Compound	Symmetry	System	Theory	Remark	Result
(0001)-oriented CrRh3 surface	P63/mmc	8.4-Å-thick slab	r2SCAN meta-GGA	doubtful	electronic DOS in a window of about ±0.2 eV centered on the Fermi energy 1.284 states/eV per atom; spin polarization around the Fermi energy 14.62 %; maximum local spin moment 3.461 μB
Pd6Al5	Immm	-	PET-OMat-S (machine-learned potential)	-	formation enthalpy -0.81 eV/atom
PbSnTe2	Amm2	atomically thin sheet, layer count 1	r²SCAN+rVV10	-	mean NN distance 2.945 Å; z_max − z_min of the atomic positions 3.152 Å; lattice parameter along the a axis 4.577 Å
CaMgGa2	P4/mmm	Al-for-Mg substitution (Al(Mg)), site fraction 1/8	PBEsol+SOC	-	electronic DOS in a window of about ±0.4 eV centered on the Fermi energy 0.346 states/eV per atom
Na4Cd4As3P	P-43m	-	PET-MAD-S 1.6 (machine-learned potential)	-	polycrystalline transverse sound velocity 2.378 km/s; Debye temperature (elastic) 277.4 K
W5Mo7	P2/m	Pb-for-Mo substitution (Pb(Mo)) (site 4 of 4), site fraction 1/14	r²SCAN+rVV10	-	energy of substitution 2.90 eV
Ca2GaGeAs	P21/m	-	PET-OMAD-S (machine-learned potential)	-	bulk modulus 35 GPa
Y6Zn5Al	Cmmm	neutral missing Zn atom (v(Zn)) (site 3 of 3), 36-atom simulation cell	r2SCAN meta-GGA	-	average outward relaxation of the first-neighbor shell around the defect 0.006 Å; largest atomic shift in the host crystal 0.058 Å
BeCd2SeTe2	I-4m2	-	DFT (PBEsol)	-	hole eff. mass (directional harmonic avg.) 0.211 m_e; shear modulus (VRH average) 19.90 GPa; Young's modulus (Voigt–Reuss–Hill average) 52.73 GPa; elastic stiffness constant C11 79.46 GPa; elastic stiffness constant C12 26.12 GPa
Cu6Ag4ZnCd	Amm2	-	rMS-RPBEl	doubtful: it includes the strain energy of another functional's geometry	formation enthalpy 0.07 eV/atom
MgBiS2Br	-	slab cut parallel to the (100) plane, ~13 Å thick, indexed on the ordered crystal's axes, outermost Bi replaced by La	WC	-	electron affinity χ 1.73 eV
SnGe4Si7	P3m1	neutral missing Si atom (v(Si)) (site 2 of 7), 36-atom supercell, elemental reference states	r2SCAN meta-GGA	-	defect formation energy 1.12 eV